With DFT (PBEsol), we obtain for LaLuO3 [Pnma] (-0.8% biaxial strain in the (010) plane) a total energy per atom referenced to zero strain of 1.894 meV atom⁻¹ and an avg. in-plane stress (+ = tension) of -2.472 GPa.
Calculations on rutile TiO$_2$ (under biaxial strain of -3% in the (110) plane) with vdW-DF2 yield a total energy per atom referenced to zero strain of 36.71 meV atom⁻¹ and an avg. in-plane stress (+ = tension) of -18.54 GPa.
Calculations on a sheet of GeBi2Te4 (+6% biaxial strain in its plane) with DFT (PBE) yield a total energy per atom referenced to zero strain of 43.61 meV atom⁻¹ and a mean normal membrane stress (tension positive) of 4.515 N/m.
Calculations on alpha-SnO [P4/nmm] (under biaxial strain of +1.5% in the (001) plane) with PBE+D3(BJ) yield a total energy per atom referenced to zero strain of 3.609 meV atom⁻¹ and an avg. in-plane stress (+ = tension) of 2.366 GPa.
Calculations on a sheet of GeSb2Se4 (-2% uniaxial strain in its plane, at right angles to a shortest lattice vector) with rev-vdW-DF2 yield a total energy per atom referenced to zero strain of 2.196 meV atom⁻¹ and a uniaxial membrane stress (negative in compression) of -1.775 N/m.
Calculations on InAuS3 [Cc] (-1.5% biaxial strain in the (001) plane) with PET-OMAD-S (machine-learned potential) yield a total energy per atom referenced to zero strain of 1.564 meV atom⁻¹ and an avg. in-plane stress (+ = tension) of -0.725 GPa.
Calculations on cubic perovskite TiBaO$_3$ (+0.5% uniaxial deformation along [110]) with DFT (r2SCAN) yield a total energy per atom referenced to zero strain of 0.299 meV atom⁻¹ and a uniaxial tensile stress (negative in compression) of 1.494 GPa.
With GFN1-xTB (tight binding), we obtain for SnSi$_{11}$ [P$\bar{4}$m2] (under biaxial strain of +3% in the (001) plane, other dimensions fixed) a total energy per atom referenced to zero strain of 20.47 meV atom⁻¹ and an avg. in-plane stress (+ = tension) of 4.334 GPa.
With DFT (PBE), we obtain for Sn$_3$Se$_2$Te [P$\bar{3}$m1] (under biaxial strain of +0.75% in the (0001) plane) a total energy per atom referenced to zero strain of 0.699 meV atom⁻¹ and an avg. in-plane stress (+ = tension) of 0.516 GPa.
Calculations on LiOH [P4/nmm] (+1.5% strain along [100], no Poisson relaxation) with PBE+D3 yield a total energy per atom referenced to zero strain of 0.432 meV atom⁻¹ and a uniaxial tensile stress (negative in compression) of 1.080 GPa.
Calculations on Li$_2$PNO$_2$ [Cmc2$_1$] (under biaxial strain of +3% in the (010) plane, other dimensions fixed) with DFT (r2SCAN) yield a total energy per atom referenced to zero strain of 12.23 meV atom⁻¹ and an avg. in-plane stress (+ = tension) of 6.443 GPa.
Calculations on MnCoP [P-62m] (+1.2% biaxial strain in the (0001) plane) with PET-OMat-S (machine-learned potential) yield a total energy per atom referenced to zero strain of 2.474 meV atom⁻¹ and an avg. in-plane stress (+ = tension) of 3.233 GPa.
With PET-MAD-S 1.6+D3(BJ) (machine-learned potential), we obtain for Y2Sc3Al2N7 [R3m] (+1% biaxial strain in the (0001) plane) a total energy per atom referenced to zero strain of 3.301 meV atom⁻¹ and an avg. in-plane stress (+ = tension) of 4.591 GPa.
With MACE-MPA-0 (machine-learned potential), we obtain for HfZrO4 [P-4m2] (-0.5% biaxial strain in the (110) plane) a total energy per atom referenced to zero strain of 0.718 meV atom⁻¹ and an avg. in-plane stress (+ = tension) of -2.016 GPa.
Calculations on a free-standing 2D crystal of PdPtSe$_2$S$_2$ (+1.5% uniaxial strain along the shortest lattice vector, other dimensions fixed) with PW91 yield a total energy per atom referenced to zero strain of 1.890 meV atom⁻¹ and a uniaxial membrane stress (negative in compression) of 0.736 N/m.
Calculations on a sheet of ZrMoS4 (+1.2% biaxial strain in its plane) with PET-OMat-S (machine-learned potential) yield a total energy per atom referenced to zero strain of 3.752 meV atom⁻¹ and a mean normal membrane stress (tension positive) of 1.482 N/m.
With CHGNet 0.3.0 (machine-learned potential), we obtain for Hf$_3$Si$_3$N$_8$ [R3] (+1.5% uniaxial deformation along [1$\bar{1}$00]) a total energy per atom referenced to zero strain of 1.440 meV atom⁻¹ and a uniaxial tensile stress (negative in compression) of 2.287 GPa.
With PET-MAD-S 1.6 (machine-learned potential), we obtain for a free-standing 2D crystal of GaInSe$_3$ (+1% in-plane uniaxial strain perpendicular to the shortest lattice vector) a total energy per atom referenced to zero strain of 0.673 meV atom⁻¹ and a uniaxial membrane stress (negative in compression) of 0.763 N/m.
With DFT (r2SCAN), we obtain for AuLiF$_6$ [R$\bar{3}$] (under biaxial strain of -1.6% in the (0001) plane) a total energy per atom referenced to zero strain of 0.725 meV atom⁻¹ and an avg. in-plane stress (+ = tension) of -0.642 GPa.
With PET-MAD-S 1.6 (machine-learned potential), we obtain for Mo$_2$W$_2$ZrHf [Imm2] (under biaxial strain of +2.25% in the (001) plane, other dimensions fixed) a total energy per atom referenced to zero strain of 21.12 meV atom⁻¹ and an avg. in-plane stress (+ = tension) of 7.798 GPa.
With MACE-MPA-0 (machine-learned potential), we obtain for rock-salt SnSb [Fm$\bar{3}$m] (+2% uniaxial deformation along [111]) a total energy per atom referenced to zero strain of 1.216 meV atom⁻¹ and a uniaxial tensile stress (negative in compression) of 0.681 GPa.
With DFT (LDA), we obtain for GeSb$_2$S$_4$ [R3m] (under biaxial strain of -2.4% in the (0001) plane, other dimensions fixed) a total energy per atom referenced to zero strain of 11.60 meV atom⁻¹ and an avg. in-plane stress (+ = tension) of -3.589 GPa.
With PET-OMat-S (machine-learned potential), we obtain for Pt$_6$CoMn [P4mm] (+1.5% strain along [100], no Poisson relaxation) a total energy per atom referenced to zero strain of 2.743 meV atom⁻¹ and a uniaxial tensile stress (negative in compression) of 3.886 GPa.
Calculations on Mn$_2$Y$_2$O$_7$ [Fd$\bar{3}$m] (-0.75% uniaxial deformation along [001]) with PET-OMat-S+D3(BJ) (machine-learned potential) yield a total energy per atom referenced to zero strain of 0.536 meV atom⁻¹ and a uniaxial tensile stress (negative in compression) of -2.028 GPa.